Simulation summary

NiHf (space group P21/m) was studied in SevenNet-l3i5 (machine-learned potential) (remark: doubtful), where its lowest zone-center optical phonon frequency (negative if imaginary) equals 72.92 cm^-1.
Within r2SCAN, YTiSe (space group P4/nmm) (remark: without LO-TO splitting) is found to have an ω_max(Γ) of 269 cm^-1.